Computed values

Crystal & Space group & System & Functional & Remark & Result \\
\hline
isolated Be⁰–Bi⁰ atom pair & - & most stable electronic state found, E = 0 for the dissociated atoms & scalar-relativistic MP2 & not checked against measurements & interatomic potential energy U(r) at r = 0.7 Å 209.8 eV \\
Br transfer from adsorbed MoBr$_4$ to the Mo/Si-terminated tetragonal MoSi$_2$(110) surface to give MoBr$_3$* and Br* & - & - & RPBE//rev-vdW-DF2 & this method puts whole depositions too far uphill & reaction energy with each species adsorbed separately 0.20 eV \\
4H-silicon carbide & - & technetium replacing silicon, Si_k site, net magnetic moment 2 μB when the charge is +1 and 1 μB when it is 0 & r2SCAN + one-dimensional multiphonon theory with HSE06 coupling & other routes probably dominate; such values missed their lab check badly, and real capture can be far faster & direct multiphonon hole capture cross-section at room temperature, charge state 0 2.9e-23 cm² \\
Al7BN8 & Cm & C on N's site, an ordered alloy, on the 2a site with 1 B + 3 Al neighbours at a mean 1.83 Å, with the pure elements as reservoirs & DFT-HSE06 & not checked against measurements & defect formation energy at the valence band maximum (q = -1) 6.19 eV \\